Calculated properties

PbGa2O4 in Ama2; HSE06 with spin-orbit coupling where it matters, over all directions; conduction-band effective mass: 0.98 m₀
monolayer Bi$_2$Te$_3$ stacked on monolayer BiOBr; r²SCAN+rVV10; E$_{bind}$: 11.8 meV/Å²; van der Waals gap: 3.59 Å; interface dipole: 0.0548 eV
monolayer WTeS stacked on monolayer ZrS$_2$; r²SCAN+rVV10 with HSE06 band edges; barrier height for electrons going from ZrS$_2$ to WTeS: 0.599 eV
β-Al$_{1.25}$In$_{0.5}$Ga$_{0.25}$O$_3$/β-Al$_{0.5}$Ga$_{1.5}$O$_3$ on β-Ga$_2$O$_3$(010); a dielectric-dependent hybrid with spin–orbit coupling (remark: this method failed a lab check: barrier for holes); barrier height for holes going from β-Al$_{1.25}$In$_{0.5}$Ga$_{0.25}$O$_3$ to β-Al$_{0.5}$Ga$_{1.5}$O$_3$: -0.213 eV
Nb$_5$N$_6$(10-10)/Cu(100) junction, lattice match 3; r²SCAN+rVV10; ideal work of separation: 3.41 J/m²; shortest nearest-neighbor distance across the interface: 2.04 Å; junction contact potential: -1.05 eV
Co$_2$Si(100)/YCuO$_2$(10-10) junction; r²SCAN+rVV10 (remark: this method failed a lab check: work of separation); ideal work of separation: 1.65 J/m²
Pmmn Cu3Sn(100) on P6/mmm LaZn5(0001), fit 2; r²SCAN+rVV10; ideal work of separation: 2.54 J/m²; shortest nearest-neighbor distance across the interface: 2.49 Å; junction contact potential: 0.0495 eV
monolayer GaTe stacked on monolayer MoSe$_2$; r²SCAN+rVV10 with HSE06 band edges (remark: this method failed a lab check: barrier for holes); barrier height for holes going from MoSe$_2$ to GaTe: 0.0540 eV
hafnium germanide Hf$_5$Ge$_3$ in P6$_3$/mcm, hexagonal, (11-22)-oriented surface; DFT-r2SCAN; surface formation energy: 1.9 J/m²
R-3m LaCuO2(01-12) on P63/mmc YCuO2(11-20); r²SCAN+rVV10; ideal work of separation: 1.40 J/m²; shortest nearest-neighbor distance across the interface: 2.23 Å; interface dipole: 0.0914 eV
F-43m ZrCoBi(110) on P21/m HfS3(001); r²SCAN+rVV10 with HSE06 band edges; barrier height for holes going from ZrCoBi to HfS$_3$: 0.873 eV; barrier height for electrons going from HfS$_3$ to ZrCoBi: 0.231 eV
LaAlO$_3$(10−10) (rhombohedral perovskite structure)–CoAl(110) interface; r²SCAN+rVV10 with HSE06 band edges; n-type Schottky barrier height: 1.87 eV
Ti(0001)/Rb$_2$PbCl$_6$(111) interface; r²SCAN+rVV10 with HSE06 band edges (remark: this method failed a lab check: a barrier's change between two metals on one substrate); n-type Schottky barrier height: -0.618 eV; p-type Schottky barrier height: 2.90 eV
Nb$_5$B$_6$(010)/YNiSb(100) junction; r²SCAN+rVV10 (remark: this method failed a lab check: work of separation); ideal work of separation: 2.96 J/m²
ScN(100)/MoSe$_2$(0001) junction; r²SCAN+rVV10; ideal work of separation: 0.493 J/m²; shortest nearest-neighbor distance across the interface: 3.08 Å; interface dipole: -0.359 eV
NaMgAs(101)/Si(100), lattice match 2; r²SCAN+rVV10 with HSE06 band edges; barrier height for holes going from NaMgAs to Si: -0.530 eV; barrier height for electrons going from Si to NaMgAs: 0.110 eV
InAs$_{0.5}$Sb$_{0.5}$/In$_{0.5}$Ga$_{0.5}$As$_{0.5}$Sb$_{0.5}$ on GaSb(001); HSE06 with spin–orbit coupling; barrier height for electrons going from InAs$_{0.5}$Sb$_{0.5}$ to In$_{0.5}$Ga$_{0.5}$As$_{0.5}$Sb$_{0.5}$: 0.120 eV; barrier height for holes going from InAs$_{0.5}$Sb$_{0.5}$ to In$_{0.5}$Ga$_{0.5}$As$_{0.5}$Sb$_{0.5}$: 0.141 eV; computed E$_g$(InAs$_{0.5}$Sb$_{0.5}$): 0.0744 eV; computed E$_g$(In$_{0.5}$Ga$_{0.5}$As$_{0.5}$Sb$_{0.5}$): 0.335 eV
Sb/InGaP$_2$(001); r²SCAN with HSE06 band edges (remark: this method failed a lab check: a barrier's change between two contacts on one III–V crystal; this method failed a lab check: a barrier's change between two nitrides or other such compounds on Si or Ge); n-type Schottky barrier height: 0.872 eV; p-type Schottky barrier height: 0.862 eV
monolayer phosphorene stacked on monolayer ZrS$_3$; r²SCAN+rVV10 with HSE06 band edges (remark: this method failed a lab check: barrier for holes); barrier height for holes going from ZrS$_3$ to phosphorene: -1.27 eV
F-43m GaP(110) on R-3m Sr3V2O8(01-12); r²SCAN+rVV10; ideal work of separation: 1.11 J/m²; shortest nearest-neighbor distance across the interface: 2.01 Å; interface dipole: 1.95 eV
monolayer LaOBr stacked on monolayer SiH; r²SCAN+rVV10; E$_{bind}$: 7.17 meV/Å²; van der Waals gap: 2.75 Å; interface dipole: -0.0435 eV
Cr(110)/Sb$_2$Te$_2$Se(0001) junction, lattice match 2; r²SCAN+rVV10; shortest nearest-neighbor distance across the interface: 2.59 Å; interface dipole: 0.436 eV
YInO$_3$(11-20)/SrCN$_2$(01-12) junction; r²SCAN+rVV10; ideal work of separation: 0.965 J/m²; shortest nearest-neighbor distance across the interface: 2.36 Å; interface dipole: 0.749 eV
CaHCl(001)/GaAs(110) junction; r²SCAN+rVV10; ideal work of separation: 0.291 J/m²; shortest nearest-neighbor distance across the interface: 2.83 Å; interface dipole: -0.260 eV